First-principles data

Al(CH₃)₂ on the Al/Ni-terminated (110) facet of NiAl after preadsorption of 3.7 Cp rings per nm², cell cross-section 1.64 nm^2; rev-vdW-DF2 (remark: an adsorbed state may be short-lived); smallest bond length between Al of the adsorbate and Ni of the surface 2.39 Å; nearest-neighbor distance from adsorbate Al to surface Al 3.01 Å; r_max(Al–C), adsorbate-internal bonds 2.00 Å; r_max(C–H), adsorbate-internal bonds 1.11 Å